Computed values

a neutral Be atom interacting with a neutral Bi atom in vacuum (lowest electronic state found, positive if the Bi end is positive) was studied in scalar-relativistic r²SCAN, where its dipole moment (0.15 Å apart) equals 2.62 D, its dipole moment (0.2 Å apart) equals 2.91 D, its dipole moment (0.25 Å apart) equals 3.23 D, its dipole moment (0.3 Å apart) equals 3.16 D, its dipole moment (0.35 Å apart) equals 1.47 D and its dipole moment (0.4 Å apart) equals -0.26 D.

gaseous GeH3Ph (name: phenylgermane) was studied in ωB97M-V without VV10//ωB97X-D3(BJ), where its dipole moment equals 0.73 D.